Computed values

1. α-cristobalite SiO2(101) at a hydroxyl coverage of 4.9 nm⁻² (one OH per silanol Si), reaction O-Si(NMe2)3* + H2O → O-Si(NMe2)2(OH)* + HNMe2 (co-reactant's ligand exchange; following O-H* + Si(NMe2)4 → O-Si(NMe2)3* + HNMe2; the grafted Si is bonded to one O of the surface), 1.63 nm² surface cell: transition-state theory on rev-vdW-DF2//r2SCAN+rVV10 (remark: r2SCAN+rVV10 missed its lab check on barriers) log10 of the number of barrier crossings per second per free site from the gas at 1 Torr and 100 °C -5.7, log10 of the number of barrier crossings per second per free site from the gas at 1 Torr and 200 °C -4.3, log10 of the number of barrier crossings per second per free site from the gas at 1 Torr and 300 °C -3.4, log10 of the number of barrier crossings per second per free site from the gas at 1 Torr and 400 °C -2.8, log10 of the rate constant (s⁻¹) for reaction from the adsorbed state at 100 °C -3.1, log10 of the rate constant (s⁻¹) for reaction from the adsorbed state at 200 °C 0.0
2. Ge(100)-(2×1)-H with singly H-terminated dimer atoms, reaction Ge-H* + BCl3 → Ge-Cl* + BHCl2 (ligand's swap with surface hydrogen), surface cell area 1.28 nm²: transition-state theory on ωB97M-V//r2SCAN+rVV10 with a CCSD(T) cluster correction (remark: not checked against measurements) log10 of the number of barrier crossings per second per free site from the gas at 1 Torr, 100 °C -3.9, log10 of the number of barrier crossings per second per free site from the gas at 1 Torr, 200 °C -2.7, log10 of the number of barrier crossings per second per free site from the gas at 1 Torr, 300 °C -2.0, log10 of the number of barrier crossings per second per free site from the gas at 1 Torr, 400 °C -1.4, log10 of the rate constant in s⁻¹ from the adsorbed state at 100 °C 4.9, log10 of the rate constant in s⁻¹ from the adsorbed state at 200 °C 6.6
3. silicon (100)-(2×1) surface whose dimers each carry one NH2 and one H, with NH2 always on the same side of the row, etch step (*Si)2(*SiH)Si(NH2) + HCl(g) → (*Si)2SiCl(NH2) + *SiH2 (HCl breaking the Si-Si dimer bond), 1.18 nm² supercell: transition-state theory on HSE06-D3(BJ)//r2SCAN+rVV10 (remark: r2SCAN+rVV10 missed its lab check on barriers; a higher saddle may lie on the way) decadic logarithm of the barrier-crossing frequency per vacant site in s⁻¹ from the gas at 1 Torr and 250 °C -3.3, decadic logarithm of the barrier-crossing frequency per vacant site in s⁻¹ from the gas at 1 Torr and 600 °C -0.7
4. β-Si3N4(0001) with NH2 at 6.0 × 10¹⁴ cm⁻² and NH at 6.0 × 10¹⁴ cm⁻², reaction N-SiF3* + NH3 → N-SiF2(NH2)* + HF (co-reactant's ligand exchange; following N-H* + SiF4 → N-SiF3* + HF; the grafted Si is bonded to one NH of the surface), 1.50 nm² surface cell: transition-state theory on HSE06-D3(BJ)//r2SCAN+rVV10 (remark: r2SCAN+rVV10 missed its lab check on barriers; the products lie above the transition state) log10 of the number of barrier crossings per second per free site from the gas at 1 Torr and 100 °C -3.3, log10 of the number of barrier crossings per second per free site from the gas at 1 Torr and 200 °C -2.4, log10 of the number of barrier crossings per second per free site from the gas at 1 Torr and 300 °C -1.7, log10 of the number of barrier crossings per second per free site from the gas at 1 Torr and 400 °C -1.3, log10 of the rate constant (s⁻¹) for reaction from the adsorbed state at 100 °C 3.1, log10 of the rate constant (s⁻¹) for reaction from the adsorbed state at 200 °C 5.1
5. hydroxylated α-Al2O3(0001), with 15.3 bridging OH per nm², reaction O-H* + TiBr4 → O-TiBr3* + HBr (first ligand exchange), 1.37 nm² cell: transition-state theory on RPBE//r2SCAN+rVV10 (remark: r2SCAN+rVV10 missed its lab check on barriers; this method's largest rise lies between other states) log10 of the number of barrier crossings per second per free site from the gas at 1 Torr and 300 °C -8.7, log10 of the number of barrier crossings per second per free site from the gas at 1 Torr and 400 °C -7.3
6. fluorinated rutile SnO2(110), with 4.7 terminal F and 4.7 bridging F per nm², etch step *SnF2 + HCl(g) → *SnF2-Cl + H (on 1 O) (HCl splitting its H-Cl bond), at a site with one Sn that starts bonded to O at 2.02, O at 2.02, O at 2.03, O at 2.03, F at 2.08 and F at 2.08 Å, 1.29 nm² cell: transition-state theory on r2SCAN+rVV10 (remark: not checked against measurements; sensitive to the slab's thickness) decadic logarithm of the barrier-crossing frequency per vacant site in s⁻¹ from the gas at 1 Torr and 25 °C -14.6, decadic logarithm of the barrier-crossing frequency per vacant site in s⁻¹ from the gas at 1 Torr and 250 °C -7.4, decadic logarithm of the barrier-crossing frequency per vacant site in s⁻¹ from the gas at 1 Torr and 600 °C -3.5
7. WO3(001) (monoclinic phase, bare surface), etch step CHF3(g) → CHF2 (on 1 O) + F (on 1 W) (CHF3 breaking its C-F bond), surface unit cell of 1.08 nm²: transition-state theory on rev-vdW-DF2//r2SCAN+rVV10 (remark: not checked against measurements; a lower path may exist) common logarithm of the reaction frequency per free site in s⁻¹ at 25 °C, gas supplied at 1 Torr -20.0, common logarithm of the reaction frequency per free site in s⁻¹ at 250 °C, gas supplied at 1 Torr -11.0, common logarithm of the reaction frequency per free site in s⁻¹ at 600 °C, gas supplied at 1 Torr -5.9, log10 of the rate constant (s⁻¹) from the adsorbed state at 25 °C -14.6, log10 of the rate constant (s⁻¹) from the adsorbed state at 250 °C -3.3, log10 of the rate constant (s⁻¹) from the adsorbed state at 600 °C 2.8
8. adsorbate-free GaAs(110), reaction H2O → OH* + H* (dissociative adsorption), surface cell area 1.35 nm²: transition-state theory on ωB97M-V//r2SCAN+rVV10 (remark: r2SCAN+rVV10 missed its lab check on barriers) log10 of the number of barrier crossings per second per free site from the gas at 1 Torr, 200 °C -4.9, log10 of the number of barrier crossings per second per free site from the gas at 1 Torr, 300 °C -3.6, log10 of the number of barrier crossings per second per free site from the gas at 1 Torr, 400 °C -2.7, log10 of the rate constant in s⁻¹ from the adsorbed state at 100 °C -7.8, log10 of the rate constant in s⁻¹ from the adsorbed state at 200 °C -3.4, log10 of the rate constant in s⁻¹ from the adsorbed state at 300 °C -0.6
9. bare Ir(111), reaction WF6 → WF5* + F* (dissociative adsorption), 1.02 nm² cell: transition-state theory on RPBE//r2SCAN+rVV10 (remark: r2SCAN+rVV10 missed its lab check on barriers; the saddle may be that of another motion) log10 of the number of barrier crossings per second per free site from the gas at 1 Torr, 100 °C -23.4, log10 of the number of barrier crossings per second per free site from the gas at 1 Torr, 200 °C -18.2, log10 of the number of barrier crossings per second per free site from the gas at 1 Torr, 300 °C -14.8, log10 of the number of barrier crossings per second per free site from the gas at 1 Torr, 400 °C -12.3
10. HfF4(100) surface, ligand transfer F* + HI → I* + HF, which hands I to a top Hf atom (originally bonded to 6 F), surface unit cell of 1.52 nm²: transition-state theory on HSE06-D3(BJ)//r2SCAN+rVV10 (remark: r2SCAN+rVV10 missed its lab check on barriers; a lower path may exist; the products lie above the transition state) common logarithm of the reaction frequency per free site in s⁻¹ at 150 °C, gas supplied at 1 Torr 0.7, common logarithm of the reaction frequency per free site in s⁻¹ at 250 °C, gas supplied at 1 Torr 1.0, common logarithm of the reaction frequency per free site in s⁻¹ at 350 °C, gas supplied at 1 Torr 1.2, log10 of the rate constant (s⁻¹) from the adsorbed state at 150 °C 4.4, log10 of the rate constant (s⁻¹) from the adsorbed state at 250 °C 5.9, log10 of the rate constant (s⁻¹) from the adsorbed state at 350 °C 6.9
11. fluorinated m-HfO2(-111), F areal density 18.3 × 10¹⁴ cm⁻², ligand transfer F* + SiCl(CH3)3 → Cl* + SiF(CH3)3, which hands Cl to a top Hf atom (originally bonded to 5 F and 3 O), surface unit cell of 1.31 nm²: transition-state theory on HSE06-D3(BJ)//r2SCAN+rVV10 (remark: r2SCAN+rVV10 missed its lab check on barriers; a lower path may exist; a surface atom is also pulled from its site; the starting site has a lower form; the surface is metastable, as it has a lower form) common logarithm of the reaction frequency per free site in s⁻¹ at 150 °C, gas supplied at 1 Torr -11.2, common logarithm of the reaction frequency per free site in s⁻¹ at 250 °C, gas supplied at 1 Torr -9.1, common logarithm of the reaction frequency per free site in s⁻¹ at 350 °C, gas supplied at 1 Torr -7.6, log10 of the rate constant (s⁻¹) from the adsorbed state at 150 °C -7.5, log10 of the rate constant (s⁻¹) from the adsorbed state at 250 °C -3.9, log10 of the rate constant (s⁻¹) from the adsorbed state at 350 °C -1.4
12. InF3(01-12) surface, ligand transfer F* + SiCl3(CH3) → Cl* + SiFCl2(CH3), which hands Cl to a top In atom (originally bonded to 6 F), surface unit cell of 1.17 nm²: transition-state theory on rev-vdW-DF2//r2SCAN+rVV10 (remark: r2SCAN+rVV10 missed its lab check on barriers) common logarithm of the reaction frequency per free site in s⁻¹ at 150 °C, gas supplied at 1 Torr 1.4, common logarithm of the reaction frequency per free site in s⁻¹ at 250 °C, gas supplied at 1 Torr 1.4, common logarithm of the reaction frequency per free site in s⁻¹ at 350 °C, gas supplied at 1 Torr 1.3, log10 of the rate constant (s⁻¹) from the adsorbed state at 150 °C 9.1, log10 of the rate constant (s⁻¹) from the adsorbed state at 250 °C 9.8, log10 of the rate constant (s⁻¹) from the adsorbed state at 350 °C 10.3
13. AlN(000-1) covered with H, reaction NH2(g) + H* → NH3(g) (abstraction by a radical) at a surface N atom, θ(H) = 3/4 of atop sites, 1.00 nm² surface cell: transition-state theory on RPBE//r2SCAN+rVV10 (remark: r2SCAN+rVV10 missed its lab check on barriers; the barrier may be largely the molecule's release from another site) log10 of the number of barrier crossings per second per free site from the gas at 1 Torr and 1100 °C 3.0, log10 of the number of barrier crossings per second per free site from the gas at 1 Torr and 1350 °C 3.2, log10 of the number of barrier crossings per second per free site from the gas at 1 Torr and 1600 °C 3.4
14. LiF(100) surface, ligand transfer F* + SiBr4 → Br* + SiFBr3, which hands Br to a top Li atom (originally bonded to 5 F), surface unit cell of 1.18 nm²: transition-state theory on ωB97M-V//r2SCAN+rVV10 (remark: r2SCAN+rVV10 missed its lab check on barriers; the saddle may be that of another motion) common logarithm of the reaction frequency per free site in s⁻¹ at 150 °C, gas supplied at 1 Torr -6.0, common logarithm of the reaction frequency per free site in s⁻¹ at 250 °C, gas supplied at 1 Torr -4.7, common logarithm of the reaction frequency per free site in s⁻¹ at 350 °C, gas supplied at 1 Torr -3.9, log10 of the rate constant (s⁻¹) from the adsorbed state at 150 °C 1.2, log10 of the rate constant (s⁻¹) from the adsorbed state at 250 °C 3.3, log10 of the rate constant (s⁻¹) from the adsorbed state at 350 °C 4.8